{"compound": "amorphous indium gallium oxide with an atomic In:Ga ratio of 2:1", "system": "In atom (bonded to 4 O; to 5 O without the defect; 2.41 Å from the defect) at interstitial H (charge +1; as a hydroxyl; nearest metals In at 2.4 Å, In at 2.4 Å, In at 3.0 Å, Ga at 3.1 Å and Ga at 3.1 Å)", "method": "DFT-r2SCAN", "remark": "such values missed their lab check, which had only other elements; a learned potential made the glass; the sign means little, as η is near 1", "indium-115 quadrupolar coupling C_Q [MHz]": 295, "ηQ": 0.99}